crystal & space group & case & functional & transverse wave speed c_T in a polycrystalline solid [km s⁻¹] & θ_D^el [K] \\
\hline
Cd4S2SeTe & C2 & - & Stillinger-Weber (force field) & 2.399 & 262.4 \\
AlGaSSe2 & Cm & Cm order with 57% unlike pairs & PET-OMAD-S (machine-learned potential) & 2.340 & 268.5 \\
As3N5 & #15 & - & PBEsol & 3.331 & 443.9 \\
Al7PSb6 & I-4m2 & - & r2SCAN & 2.921 & 318.1 \\